Computed values

rhombohedral SrAg4PSb in R3m, rhombohedral by PBEsol → density of states within about 0.2 eV of the Fermi level 0.159 states/eV per atom
orthorhombic Cd2Bi in Fmmm, orthorhombic by MACE-MPA-0 (machine-learned potential) (remark: doubtful: it relaxed to a cell whose proportions differ from the given one's by over 8%; without LO-TO splitting) → top optical phonon 93 cm⁻¹
orthorhombic MgHg3ZnTe5 in Imm2, orthorhombic, +1.5% biaxial strain in the (100) plane by PBEsol → energy relative to the unstrained cell 3.027 meV/atom, mean in-plane stress, positive in tension 0.993 GPa
rhombohedral CuAsTe2 in R-3m, rhombohedral by PBEsol → theoretical band gap 0.00 eV
trigonal GaAlAsSb in P3m1, trigonal by LDA → volume 25.1 Å³ per atom
tetragonal WAl2 in I4/mmm, tetragonal by PBE → density of states within about 0.2 eV of the Fermi level 0.794 states/eV per atom, mean Fermi velocity 3.789 10⁵ m/s
monoclinic NbAsP in Cm, monoclinic, -0.75% uniaxial strain along [010] by PBEsol → longest distance from As to its first shell of neighbours 3.342 Å, mean transverse strain 0.157 %
tetragonal Ca4CCl4 in I4/mmm, tetragonal by r2SCAN → density 2.650 g/cm³, mean distance to the nearest neighbour 2.726 Å, lattice constant a 5.269 Å, lattice constant c 14.18 Å, mean distance from the Ca site to its first shell of neighbours 2.589 Å
trigonal Hg2Au2O5 in P-3m1, trigonal by PBE+D3(BJ) → theoretical band gap 0.00 eV
orthorhombic IrMoO5 in Amm2, orthorhombic, -2.4% biaxial strain in the (001) plane by PET-OMat-S (machine-learned potential) → volume 12.9 Å³ per atom
tetragonal BiFeO3 (BFO) in P4mm, tetragonal by HSE06 → theoretical band gap 3.40 eV
GeSe, sheet, on the lattice of GeS by PBEsol → electron affinity 3.57 eV